Relaxed structures from a DFT study of these cases:
- C on O's site with added H near the interface of amorphous HfO2 on amorphous In3GaZn2O8
- C on O's site near the interface of amorphous HfO2 on amorphous In3GaZn2O8

They can include metastable forms and reference structures, such as a clean host or a free molecule. Learned potentials proposed many of the starting structures, and made any amorphous part.

A periodic cell (CGa10Hf40In30O159Zn20, charge -2), relaxed in HSE06:
260
Lattice="11 0 0 0 11 0 0 0 26.6804" pbc="T T T"
O 4.324 5.78 0.328
In 1.715 9.241 0.254
O 5.036 0.03 0.541
O 3.463 8.281 0.736
Ga 0.828 4.075 0.755
O 10.505 5.393 0.92
In 9.63 1.823 0.961
Zn 5.068 1.886 1.12
O 0.398 7.786 1.117
O 7.031 5.303 1.432
Zn 6.898 7.391 1.421
O 7.427 9.666 1.472
O 8.85 7.347 1.567
In 9.606 9.39 1.794
O 0.601 2.592 1.915
O 0.7 10.211 1.891
In 1.899 0.942 1.952
O 1.937 5.061 1.971
In 4.855 9.515 1.961
In 3.662 6.523 2.116
Zn 7.22 0.418 2.299
O 3.561 2.15 2.445
In 8.896 5.266 2.362
Ga 0.729 6.459 2.395
O 9.237 0.405 2.485
O 6.446 2.286 2.54
Zn 5.949 4.13 2.462
O 9.17 3.203 2.774
O 5.38 7.622 2.759
O 3.117 10.409 2.926
Zn 3.035 3.817 3.283
O 2.111 7.356 3.262
O 4.611 5.037 3.447
O 5.781 10.702 3.544
O 10.491 5.982 3.652
In 1.522 9.251 3.678
Zn 4.225 0.835 3.858
O 10.251 9.098 3.875
Zn 7.771 2.443 4.014
In 0.022 3.343 4.003
O 7.891 5.621 4.244
O 0.684 1.264 4.278
In 9.94 0.12 4.523
In 5.779 6.589 4.676
In 9.234 7.388 4.68
O 1.865 3.999 4.765
O 7.286 8.116 4.831
O 8.016 0.689 4.971
In 6.645 9.95 5.329
O 3.509 1.318 5.521
O 9.818 3.69 5.619
O 3.836 6.923 5.633
O 7.082 3.096 5.73
O 1.852 9.315 5.713
Ga 8.093 4.661 5.875
In 1.564 1.068 6.226
In 2.634 5.27 6.231
O 4.746 9.72 6.295
O 6.346 5.55 6.375
O 9.914 7.909 6.546
Ga 3.36 8.484 6.488
O 10.675 10.998 6.496
Zn 5.53 3.587 6.943
Ga 4.286 0.403 6.954
In 7.622 1.406 7.038
Zn 0.349 9.131 6.98
O 7.442 10.335 7.208
O 5.575 1.574 7.444
O 8.855 5.307 7.445
O 3.878 4.327 7.526
O 1.044 5.527 7.467
In 10.623 3.97 7.641
O 2.743 0.24 7.9
O 0.904 2.242 7.856
O 9.141 2.317 8.042
Ga 9.173 7.039 7.954
Zn 6.381 6.064 8.215
O 2.825 8.101 8.196
In 10.366 0.566 8.522
O 7.568 7.553 8.74
O 6.367 4.088 8.814
O 0.523 9.754 8.83
Zn 1.52 6.72 8.997
In 7.055 9.634 9.116
Zn 2.185 1.878 9.301
O 10.444 7.021 9.284
Zn 5.471 1.285 9.54
O 7.369 1.207 9.627
In 4.325 4.479 9.607
In 2.67 9.722 9.556
O 5.044 10.335 9.565
In 8.076 3.393 9.719
O 10.104 4.259 9.746
O 9.091 10.018 9.689
O 4.006 2.455 9.819
O 5.333 6.416 9.891
Ga 10.555 8.801 10.246
O 2.685 5.71 10.266
O 10.555 1.187 10.447
O 2.384 0.429 10.716
O 1.352 8.071 10.687
Ga 9.831 5.907 10.783
O 1.714 3.002 11.139
In 7.054 7.035 11.094
In 8.646 0.573 11.167
O 8.069 5.246 11.153
O 6.695 9.076 11.215
In 3.89 7.098 11.291
O 9.205 7.67 11.332
In 10.684 3.041 11.503
O 8.626 2.682 11.641
O 3.626 9.088 11.563
Ga 5.189 10.127 11.598
Zn 0.841 0.39 11.847
In 3.548 1.984 11.882
O 5.438 0.982 11.95
O 4.07 4.168 11.994
In 2.062 4.807 12.136
O 10.866 9.704 12.057
O 10.922 5.239 12.153
O 5.518 6.677 12.656
In 1.362 8.349 12.775
Zn 7.965 4.01 12.947
O 8.318 10.815 13.015
O 10.866 1.557 13.082
In 9.171 8.845 13.074
O 2.626 6.631 13.171
Ga 5.237 4.856 13.263
O 2.607 1.053 13.532
O 5.269 10.139 13.621
C 6.34 3.34 13.768
O 10.73 7.502 13.842
Hf 6.323 1.146 13.964
O 1.245 3.947 13.965
Zn 5.921 8.303 13.954
O 7.752 7.839 14.093
Zn 3.454 10.442 14.34
O 9.157 4.684 14.389
Hf 10.963 5.587 14.363
Zn 9.653 0.749 14.486
O 2.259 8.799 14.643
Hf 1.125 2.025 14.69
O 4.367 5.308 14.976
O 7.907 0.807 15.259
O 4.97 1.804 15.318
Hf 3.188 6.995 15.295
O 0.392 10.955 15.35
Zn 8.245 6.678 15.485
O 10.337 2.486 15.564
O 4.903 8.058 15.622
Hf 5.703 3.845 15.811
O 1.497 5.967 15.794
O 9.996 5.952 16.248
O 2.313 2.277 16.295
O 6.939 5.416 16.334
O 3.094 10.646 16.295
Hf 9.174 3.874 16.41
O 5.958 10.791 16.463
Hf 1.312 9.737 16.613
O 7.353 2.869 16.651
Hf 4.308 1.041 17.033
O 7.62 7.905 17.052
Hf 7.672 0.924 17.245
Hf 5.816 8.938 17.216
O 2.499 7.834 17.294
O 4.481 3.355 17.425
O 10.783 8.294 17.366
O 0.141 4.115 17.576
Hf 0.631 6.404 17.61
O 9.352 10.684 17.634
Hf 2.048 3.297 17.925
O 9.274 2.089 18.214
O 8.64 4.692 18.219
Hf 7.067 6.011 18.295
Hf 9.001 8.8 18.338
O 5.253 7.393 18.432
O 1.227 10.681 18.439
O 5.94 1.266 18.479
O 4.428 9.94 18.557
O 2.148 5.207 18.72
O 7.184 9.899 18.67
O 3.321 1.844 18.768
Hf 10.444 0.582 19.175
O 0.878 2.147 19.156
O 5.949 4.815 19.282
Hf 3.554 8.151 19.324
Hf 10.046 3.673 19.398
Hf 5.205 3.01 19.468
O 10.664 5.887 19.508
O 8.312 7.173 19.494
O 1.454 7.736 19.762
O 9.983 9.489 19.989
Hf 2.449 0.665 20.142
Hf 5.884 10.691 20.079
O 6.776 2.509 20.59
Hf 1.497 5.792 20.621
O 9.795 1.943 20.69
O 8.712 4.49 20.738
O 3.583 6.596 20.662
O 4.48 1.034 20.8
O 2.674 9.706 20.757
O 5.046 9.039 20.944
O 0.584 0.191 21.001
O 0.46 3.998 21.045
Hf 9.275 6.338 21.104
O 4.232 3.708 21.154
Hf 0.662 9.078 21.185
O 7.279 10.691 21.477
O 2.263 1.918 21.765
O 0.067 6.984 21.894
Hf 7.484 3.527 22.038
Hf 0.271 2.159 22.061
O 8.034 7.606 22.113
Hf 4.352 5.508 22.21
O 6.372 5.236 22.386
O 2.229 5.638 22.535
Hf 3.867 9.14 22.588
Hf 4.134 2.152 22.654
Hf 8.185 9.52 22.681
O 1.923 8.567 22.835
O 10.198 9.41 22.81
O 8.812 5.331 23.092
O 4.17 0.029 23.152
O 6.174 2.386 23.309
O 8.893 2.599 23.301
O 4.75 7.379 23.297
O 4.018 4.068 23.639
O 0.579 0.678 23.73
O 0.405 3.25 23.823
Hf 7.248 6.584 23.802
Hf 1.328 6.867 23.811
O 7.259 8.64 24.281
O 8.597 10.9 24.281
O 3.201 1.839 24.579
Hf 9.708 4.208 24.558
Hf 7.522 1.702 24.682
Hf 10.501 10.251 24.691
O 10.914 5.913 24.906
O 3.707 9.208 24.883
O 6.124 0.192 24.954
O 5.748 5.811 25.012
O 2.786 6.313 25.056
O 0.57 8.508 25.25
Hf 4.113 0.123 25.273
Hf 1.156 1.906 25.254
O 8.028 3.507 25.498
O 8.403 6.26 25.489
Hf 3.839 4.343 25.6
Hf 4.469 7.398 25.59
Hf 7.288 9.895 26.082
O 10.834 0.579 26.198
O 10.584 3.126 26.218
O 9.29 9.15 26.227
O 2.148 3.523 26.274
Zn 6.747 4.69 26.311
O 5.254 3.199 26.422
Hf 10.019 7.114 26.363
O 2.366 0.303 26.516
O 7.934 0.97 26.65
O 6.024 8.314 26.57

A periodic cell (Ga10Hf40In30O160Zn20), relaxed in r2SCAN:
260
Lattice="11 0 0 0 11 0 0 0 26.6804" pbc="T T T"
O 4.352 5.695 0.34
In 1.741 9.237 0.278
O 5.084 10.938 0.513
Ga 0.845 4.058 0.728
O 3.485 8.225 0.768
In 9.638 1.789 0.929
O 10.537 5.372 0.903
Zn 5.073 1.813 1.056
O 0.426 7.755 1.145
O 6.977 5.231 1.429
Zn 6.908 7.326 1.374
O 8.856 7.294 1.504
O 7.458 9.598 1.469
In 9.65 9.335 1.824
O 0.58 2.587 1.868
O 1.946 5 2.031
In 4.876 9.479 2.005
O 0.769 10.169 1.951
In 1.896 0.941 2.095
In 3.678 6.463 2.117
Zn 7.27 0.33 2.295
In 8.884 5.281 2.312
O 3.598 2.154 2.415
Ga 0.751 6.437 2.434
O 9.287 0.382 2.489
O 6.388 2.161 2.525
Zn 5.938 4.03 2.493
O 9.135 3.201 2.681
O 5.441 7.568 2.765
O 3.216 10.422 3.042
Zn 3.016 3.756 3.33
O 2.159 7.265 3.38
O 4.603 4.971 3.527
O 5.897 10.598 3.599
O 10.532 5.851 3.684
Zn 4.436 0.897 3.814
In 1.611 9.211 3.759
Zn 7.853 2.305 3.864
In 10.979 3.435 3.892
O 10.274 9.021 3.885
O 7.86 5.746 4.147
O 0.87 1.323 4.165
In 10.118 0.122 4.537
In 5.812 6.514 4.61
O 1.87 3.845 4.931
In 9.334 7.33 4.903
O 8.151 0.652 4.98
In 6.747 9.952 5.433
O 3.951 1.741 5.465
O 7.063 3.08 5.455
O 7.151 7.944 5.538
O 9.772 3.708 5.578
Ga 8.081 4.678 5.719
O 1.954 9.275 5.815
O 4.076 7.049 5.874
In 1.798 1.797 6.069
In 2.713 5.427 6.138
Zn 5.292 3.421 6.27
O 6.391 5.334 6.404
O 10.899 0.504 6.51
O 9.908 8.556 6.529
O 4.812 9.945 6.457
Ga 3.488 8.638 6.614
O 9.149 5.957 6.763
In 7.736 1.572 6.91
Ga 4.465 0.701 6.977
Zn 0.439 9.618 6.952
O 3.886 4.19 7.303
O 1.125 5.919 7.34
O 7.466 10.557 7.32
Zn 6.447 6.995 7.366
In 10.628 4.42 7.462
O 5.741 1.875 7.604
O 2.803 0.752 7.739
O 0.995 2.779 7.865
Ga 9.309 7.474 7.851
O 9.12 2.683 7.977
In 10.638 1.184 8.496
O 2.986 8.387 8.451
O 7.696 7.832 8.64
Zn 1.608 6.902 8.924
O 0.603 10.203 8.857
O 5.447 6.672 9.034
In 4.737 4.654 9.181
O 10.54 7.625 9.203
In 7.008 9.889 9.195
Zn 2.292 2.488 9.317
In 2.744 10.323 9.338
O 9.907 4.934 9.456
O 4.93 10.665 9.561
Zn 5.536 1.561 9.737
In 8.306 3.496 9.719
O 7.415 1.5 9.915
O 4.135 2.818 9.941
O 3.117 5.778 9.921
Ga 10.476 9.298 10.037
O 8.893 10.167 10.035
O 6.683 4.703 10.438
In 4.103 7.598 10.358
O 10.44 1.483 10.508
In 7.015 6.859 10.541
O 2.312 0.842 10.635
Ga 10.365 6.245 10.717
O 1.159 7.004 10.945
O 6.132 8.83 10.891
O 1.636 3.281 11.077
O 8.868 7.128 11.382
O 3.22 9.21 11.361
In 8.651 0.826 11.492
Ga 4.909 10.185 11.559
O 8.744 3.258 11.715
In 2.153 5.167 11.7
Zn 0.852 0.381 11.812
O 0.098 9.541 11.769
In 3.453 2.119 12.001
In 10.781 3.102 12.015
O 5.242 0.938 12.07
O 10.864 5.211 12.228
O 4.99 6.895 12.281
Zn 7.167 4.055 12.375
O 3.865 4.109 12.453
In 1.466 8.236 12.705
In 9.104 8.499 12.979
O 8.381 10.385 12.975
O 10.658 1.259 13.104
Ga 4.691 5.426 13.343
O 2.375 0.907 13.461
O 7.797 1.617 13.462
O 2.268 6.364 13.525
O 5.055 9.942 13.534
O 6.689 2.554 13.601
Zn 5.719 8.125 13.715
O 6.418 4.983 13.848
O 10.72 7.494 13.792
O 0.872 3.644 13.972
O 7.526 7.763 14.051
Hf 6.231 0.559 14.238
Hf 0.17 5.563 14.277
Zn 3.264 10.384 14.339
Zn 9.501 0.365 14.541
O 2.204 8.728 14.674
Hf 0.955 1.778 14.785
Zn 7.697 6.198 15.011
O 4.817 1.859 15.093
O 9.398 5.102 15.119
O 4.154 5.26 15.153
O 0.294 10.782 15.372
O 7.888 0.018 15.491
Hf 3.039 6.967 15.456
O 4.823 7.966 15.545
O 10.144 2.171 15.619
Hf 5.662 3.756 15.623
O 1.268 5.952 15.996
O 2.258 2.323 16.237
O 5.649 10.77 16.212
O 7.311 2.595 16.308
O 2.919 10.714 16.283
O 6.789 5.229 16.439
Hf 9.093 3.604 16.487
Hf 1.238 9.68 16.675
Hf 4.21 1.137 16.907
O 7.53 7.804 17.056
Hf 5.757 8.861 17.105
Hf 7.675 0.757 17.302
O 4.648 3.321 17.299
O 2.462 7.819 17.35
O 10.687 8.123 17.36
O 0.025 4.079 17.541
O 9.416 10.604 17.702
Hf 1.885 3.276 17.907
Hf 0.788 6.497 17.912
O 9.129 2.043 18.233
O 8.629 4.674 18.157
Hf 7.014 5.978 18.299
Hf 8.924 8.703 18.301
O 5.86 1.206 18.368
O 5.213 7.347 18.37
O 4.42 9.861 18.5
O 7.137 9.942 18.483
O 1.181 10.62 18.476
O 3.26 1.886 18.706
O 2.172 5.098 18.793
O 0.769 2.096 19.107
Hf 10.383 0.5 19.248
O 5.911 4.791 19.34
Hf 5.179 2.979 19.427
Hf 9.993 3.634 19.427
Hf 3.609 8.121 19.403
O 8.291 7.121 19.497
O 10.66 5.814 19.55
O 1.459 7.621 19.714
O 9.96 9.369 19.988
Hf 5.828 10.663 20.003
Hf 2.421 0.634 20.106
O 6.753 2.41 20.509
O 4.438 0.974 20.731
O 9.739 1.903 20.708
O 8.654 4.466 20.699
Hf 1.501 5.679 20.743
O 3.578 6.541 20.706
O 2.641 9.665 20.73
O 5.014 8.978 20.889
O 0.55 0.131 21.013
O 4.223 3.647 21.142
O 0.435 3.924 21.054
Hf 9.258 6.302 21.144
Hf 0.637 9.02 21.196
O 7.282 10.585 21.342
O 2.23 1.867 21.729
O 0.091 6.919 21.895
Hf 7.468 3.425 21.987
Hf 0.231 2.076 22.109
O 8.007 7.574 22.095
Hf 4.396 5.441 22.228
O 6.402 5.152 22.388
Hf 4.113 2.095 22.64
O 2.245 5.564 22.603
Hf 3.865 9.08 22.599
Hf 8.18 9.492 22.65
O 1.929 8.517 22.823
O 10.202 9.348 22.794
O 8.852 5.321 23.066
O 4.172 10.972 23.117
O 6.17 2.3 23.24
O 8.909 2.555 23.255
O 4.774 7.327 23.287
O 4.038 4.001 23.631
O 0.579 0.628 23.73
O 0.434 3.204 23.809
Hf 7.26 6.546 23.812
Hf 1.349 6.834 23.868
O 8.607 10.883 24.23
O 7.262 8.613 24.257
O 3.199 1.784 24.546
Hf 9.729 4.16 24.531
Hf 7.512 1.658 24.669
Hf 10.492 10.196 24.698
O 6.125 0.143 24.916
O 10.926 5.86 24.902
O 3.715 9.149 24.874
O 5.752 5.75 25.002
O 2.796 6.268 25.091
Hf 4.118 0.072 25.263
Hf 1.176 1.843 25.278
O 0.587 8.457 25.255
O 8.031 3.476 25.452
O 8.412 6.234 25.481
Hf 3.87 4.27 25.597
Hf 4.485 7.342 25.603
Hf 7.283 9.855 26.08
O 10.849 0.506 26.204
O 10.594 3.084 26.175
O 9.29 9.115 26.2
O 5.298 3.081 26.323
O 2.169 3.484 26.264
Zn 6.754 4.624 26.307
Hf 10.038 7.085 26.352
O 2.397 0.284 26.513
O 6.046 8.247 26.546
O 7.933 0.922 26.622

A periodic cell (CGa10HHf40In30O159Zn20, charge +1), relaxed in r2SCAN:
261
Lattice="11 0 0 0 11 0 0 0 26.6804" pbc="T T T"
O 4.346 5.754 0.332
In 1.72 9.254 0.263
O 5.064 0.018 0.515
Ga 0.84 4.084 0.749
O 3.472 8.269 0.727
O 10.509 5.394 0.912
In 9.631 1.834 0.951
Zn 5.056 1.882 1.084
O 0.406 7.784 1.129
O 7.005 5.307 1.429
Zn 6.902 7.395 1.43
O 7.416 9.656 1.482
O 8.852 7.341 1.59
In 9.611 9.388 1.794
O 0.588 2.61 1.921
O 0.695 10.214 1.904
In 1.886 0.952 1.973
O 1.943 5.056 1.984
In 4.856 9.511 1.953
In 3.655 6.515 2.114
Zn 7.215 0.427 2.253
In 8.884 5.257 2.339
O 3.568 2.161 2.429
Zn 5.919 4.12 2.442
Ga 0.73 6.454 2.412
O 9.234 0.406 2.474
O 6.427 2.279 2.496
O 9.147 3.193 2.761
O 5.383 7.616 2.771
O 3.122 10.413 2.939
Zn 3.022 3.807 3.29
O 2.111 7.342 3.305
O 4.6 5.021 3.466
O 5.772 10.719 3.527
O 10.506 5.91 3.669
In 1.529 9.252 3.703
Zn 4.228 0.863 3.841
Zn 7.745 2.433 3.949
O 10.256 9.078 3.898
In 10.998 3.369 3.986
O 7.891 5.601 4.249
O 0.692 1.258 4.277
In 9.94 0.119 4.507
In 5.762 6.558 4.664
In 9.233 7.361 4.667
O 1.855 3.941 4.79
O 7.995 0.674 4.915
O 7.276 8.07 4.898
In 6.615 9.926 5.281
O 3.507 1.323 5.519
O 9.778 3.615 5.639
O 7.028 3.075 5.669
O 3.825 6.89 5.691
O 1.838 9.325 5.771
Ga 8.079 4.622 5.859
In 1.539 1.072 6.231
In 2.604 5.236 6.233
O 6.316 5.483 6.366
O 4.744 9.68 6.351
O 10.627 0.011 6.528
Ga 3.335 8.452 6.526
O 9.915 7.856 6.569
Ga 4.277 0.391 6.927
In 7.633 1.406 6.906
Zn 5.486 3.556 6.88
Zn 0.286 9.149 6.974
O 7.446 10.336 7.17
O 5.588 1.548 7.457
O 3.827 4.22 7.525
O 8.813 5.221 7.493
O 1.008 5.444 7.513
In 10.564 3.906 7.661
O 2.739 0.276 7.913
O 0.828 2.191 7.943
Ga 9.163 6.963 7.948
O 9.056 2.281 8.076
Zn 6.312 6.033 8.164
O 2.806 8.054 8.259
In 10.312 0.569 8.587
O 7.544 7.479 8.74
O 6.324 4.067 8.834
O 0.483 9.74 8.868
Zn 1.475 6.653 8.991
In 6.969 9.551 8.988
Zn 2.163 1.904 9.319
O 10.413 6.922 9.312
Zn 5.438 1.259 9.465
In 2.619 9.762 9.514
O 4.986 10.323 9.548
In 4.313 4.427 9.584
O 9.034 9.943 9.624
In 8.002 3.313 9.743
O 5.262 6.429 9.81
O 7.3 1.28 9.854
O 3.985 2.402 9.887
O 9.97 4.132 9.909
Ga 10.517 8.725 10.234
O 2.65 5.592 10.277
O 10.255 1.247 10.58
O 2.234 0.429 10.717
O 1.33 7.979 10.709
Ga 9.784 5.852 10.84
In 6.996 7.04 10.986
In 3.735 7.165 11.108
O 6.707 9.11 11.12
In 8.497 0.257 11.205
O 1.675 2.955 11.218
O 7.989 5.209 11.285
O 9.156 7.618 11.326
O 3.535 9.139 11.565
Ga 5.159 10.065 11.552
In 10.638 3.038 11.69
Zn 0.696 0.373 11.829
In 3.516 1.88 11.918
O 10.762 9.667 12.033
O 5.375 0.838 12.123
O 8.2 2.534 12.084
O 4.175 4.056 12.15
In 2.134 4.744 12.199
O 10.895 5.194 12.201
H 6.27 2.919 12.299
O 5.353 6.824 12.507
C 7.112 2.379 12.761
In 1.352 8.364 12.78
In 9.139 8.698 13.134
O 8.122 10.587 13.084
O 10.82 1.521 13.163
Ga 5.29 5.068 13.24
O 2.544 6.589 13.219
Zn 7.691 4.821 13.267
O 2.622 0.967 13.581
O 5.284 9.887 13.637
O 10.736 7.485 13.877
O 1.239 3.893 13.981
O 7.72 7.462 13.97
Zn 5.904 8.069 13.973
Hf 6.435 0.536 14.178
Zn 3.461 10.35 14.328
O 9.198 4.564 14.39
Hf 0.001 5.564 14.391
Zn 9.788 0.73 14.695
Hf 1.216 1.983 14.733
O 2.273 8.781 14.651
O 4.389 5.281 14.925
O 5.184 2.038 15.075
Hf 3.157 6.983 15.3
O 8.096 0.448 15.404
O 0.498 10.948 15.372
Zn 8.306 6.748 15.633
O 4.902 8.003 15.646
O 10.456 2.435 15.677
Hf 5.737 3.932 15.842
O 1.519 5.904 15.838
O 2.493 2.421 16.239
O 10.014 5.953 16.241
O 5.862 10.854 16.188
O 3.132 10.745 16.271
O 7.456 2.835 16.355
Hf 9.246 3.855 16.439
O 6.921 5.477 16.375
Hf 1.39 9.737 16.675
Hf 4.339 1.23 16.846
O 7.644 8.012 17.002
Hf 5.798 8.993 17.181
Hf 7.772 0.945 17.319
O 2.499 7.856 17.254
O 4.67 3.491 17.386
O 10.798 8.313 17.358
O 0.137 4.136 17.6
Hf 0.664 6.449 17.66
O 9.472 10.723 17.664
Hf 2.007 3.35 17.928
O 9.235 2.126 18.226
O 8.618 4.687 18.201
O 5.94 1.321 18.326
Hf 9.044 8.844 18.328
Hf 7.059 6.052 18.355
O 5.315 7.431 18.407
O 4.484 9.941 18.516
O 7.215 10.057 18.514
O 1.298 10.693 18.457
O 3.375 1.917 18.669
O 2.194 5.212 18.719
O 0.9 2.153 19.123
Hf 10.486 0.594 19.225
Hf 10.039 3.713 19.433
O 5.985 4.852 19.373
Hf 3.613 8.176 19.378
Hf 5.25 3.024 19.484
O 10.68 5.907 19.494
O 8.335 7.225 19.474
O 1.496 7.745 19.725
O 10.019 9.51 19.985
Hf 5.903 10.724 20.04
Hf 2.507 0.699 20.085
O 6.84 2.468 20.524
Hf 1.526 5.807 20.645
O 4.524 1.067 20.729
O 9.825 1.97 20.695
O 8.706 4.537 20.724
O 3.629 6.604 20.658
O 2.72 9.734 20.731
O 5.081 9.057 20.901
O 0.638 0.207 20.995
O 0.487 4.018 21.026
Hf 9.293 6.379 21.133
O 4.277 3.712 21.15
Hf 0.706 9.099 21.189
O 7.334 10.676 21.386
O 2.3 1.944 21.714
O 0.103 7.004 21.874
Hf 7.504 3.513 22.017
Hf 0.316 2.164 22.081
O 8.03 7.632 22.092
Hf 4.395 5.517 22.227
O 6.409 5.22 22.395
O 2.258 5.656 22.537
Hf 3.906 9.151 22.594
Hf 4.151 2.167 22.662
Hf 8.207 9.545 22.671
O 1.963 8.582 22.818
O 10.223 9.419 22.789
O 4.2 0.047 23.114
O 8.86 5.374 23.078
O 6.194 2.379 23.26
O 8.91 2.622 23.281
O 4.801 7.386 23.275
O 4.034 4.071 23.632
O 0.603 0.687 23.72
O 0.444 3.267 23.813
Hf 7.265 6.6 23.808
Hf 1.353 6.885 23.832
O 7.276 8.659 24.27
O 8.619 10.931 24.258
Hf 9.731 4.217 24.548
O 3.215 1.846 24.56
Hf 7.527 1.713 24.684
Hf 10.512 10.259 24.69
O 6.136 0.197 24.924
O 10.935 5.92 24.905
O 3.744 9.211 24.858
O 5.761 5.808 25.002
O 2.804 6.317 25.055
O 0.586 8.512 25.239
Hf 4.129 0.129 25.263
Hf 1.177 1.904 25.266
O 8.051 3.517 25.495
O 8.409 6.267 25.495
Hf 3.863 4.325 25.604
Hf 4.489 7.393 25.594
Hf 7.285 9.897 26.081
O 10.849 0.574 26.2
O 10.607 3.129 26.2
O 9.291 9.154 26.22
O 2.176 3.512 26.29
Zn 6.766 4.696 26.304
O 5.296 3.157 26.358
Hf 10.032 7.117 26.359
O 2.386 0.316 26.511
O 7.93 0.966 26.647
O 6.04 8.3 26.567
